Computed values

HSE gives an O vacancy occupied by a single H atom in amorphous In-Ga-Zn-O (In:Ga:Zn = 3:1:1) (site-averaged) (remark: a learned potential made the glass; not checked against measurements) a reaction energy per H of filling the vacancy from H2 gas (negative if favourable) (charge 0 when empty and +1 when filled, Fermi level at the conduction band minimum) of -0.67 eV and a reaction energy per H of filling the vacancy from H2 gas (negative if favourable) (charge +2 when empty and +1 when filled, Fermi level at the conduction band minimum) of -0.12 eV.

r²SCAN predicts that Mg on Si's site in NiSi in Pnma has a Bader charge of Mg of 1.59 e, a magnetic moment of Mg of 0.0 μB, a relaxation volume of 4.1 Å³, a shortest Mg-Ni distance of 2.43 Å and a shortest Mg-Si distance of 2.73 Å.